DFT results

formula & space group & theory & splitting of the top two valence bands [eV] \\
\hline
La$_{2}$Ti$_{2}$O$_{5}$Se$_{2}$ & C2/m & r²SCAN & 0.01 \\
Li$_{2}$SnI$_{6}$ & P$\bar{3}$1m & r2SCAN+rVV10 & 0.00 \\
Na3PrI6 & C2 & r2SCAN+rVV10 & 0.00 \\
Sr2LaInTe4 & P2/m & r2SCAN+rVV10 & 1.33 \\
PbIn$_{2}$O$_{5}$ & Cmcm & r²SCAN & 0.15 \\
Sr$_{5}$P$_{8}$ & C2/m & r2SCAN+rVV10 & 0.28 \\
Tl2Te3O7 & P-1 & r²SCAN & 0.01 \\
Ba4SnTe5 & I4 & r2SCAN+rVV10 & 0.13 \\
SrAu$_{2}$SnSe$_{4}$ & I222 & r2SCAN+rVV10 & 1.00 \\
C$_{21}$H$_{19}$N$_{3}$O$_{4}$ & P1 & r2SCAN+rVV10 & 0.16 \\
TlPr(SeO3)2 & C2/c & r²SCAN & 0.00 \\
YBi$_{2}$TaO$_{7}$ & Imma & r²SCAN & 0.17 \\
Fr$_{2}$Mg$_{2}$Te$_{3}$ & C2/m & r2SCAN+rVV10 & 0.38 \\
HgP$_{2}$ & P6$_{3}$/mmc & r2SCAN+rVV10 & 0.56 \\
WMoSe$_{3}$S & P$\bar{6}$m2 & r2SCAN+rVV10 & 0.00 \\
Ba$_{3}$InBi$_{3}$ & Cmce & r2SCAN+rVV10 & 0.01 \\
CsTmCdBr6 & P312 & r2SCAN+rVV10 & 0.00 \\
Li6O6RbSb & R-3m & r²SCAN & 0.33 \\
Ba$_{3}$Ga$_{2}$SnO$_{8}$ & P$\bar{3}$m1 & r²SCAN & 0.00 \\
ordered Cs$_{0.25}$Rb$_{0.75}$H & I4/mmm & r2SCAN+rVV10 & 0.14 \\
Ba$_{2}$MgO$_{2}$Cl$_{2}$ & I4/mmm & r²SCAN & 0.40 \\
β-TeO2 & Pbca & r2SCAN+rVV10 & 0.31 \\
YGeF7 & P21 & r²SCAN & 0.00 \\
Rb$_{2}$MgSn & Cmcm & r²SCAN & 0.21 \\
SnSe$_{2}$ & I$\bar{4}$2d & r2SCAN+rVV10 & 0.11 \\
Na$_{3}$LaEr$_{2}$S$_{6}$ & C2/m & r²SCAN & 0.00 \\
RaAg$_{2}$SiS$_{4}$ & I222 & r²SCAN & 1.29 \\
Li$_{2}$H$_{2}$Te & Immm & r²SCAN & 0.07 \\
C30H40Br2O2S2 & P-1 & r2SCAN+rVV10 & 0.47 \\
Rb$_{2}$AgHCl$_{6}$ & P2$_{1}$/c & r2SCAN+rVV10 & 0.00 \\
Zn$_{2}$GaO$_{2}$N & Cmc2$_{1}$ & r²SCAN & 0.00 \\
C$_{6}$H$_{5}$ClN$_{6}$ & Pc & r2SCAN+rVV10 & 0.00 \\